AcCe$_2$Na$_3$S$_6$ (space group No. 12) by r2SCAN+rVV10 -> largest on-site spin moment (sphere-integrated) 0.99 Bohr magnetons
SnRuMnNb (space group No. 216) by r2SCAN meta-GGA -> largest on-site spin moment (sphere-integrated) 3.47 Bohr magnetons
Cu$_3$Sr$_2$O$_5$ (space group No. 65) by r2SCAN meta-GGA -> largest on-site spin moment (sphere-integrated) 0.50 Bohr magnetons
MnNa$_2$KS$_4$ (space group No. 121) by r2SCAN+rVV10 -> largest on-site spin moment (sphere-integrated) 1.89 Bohr magnetons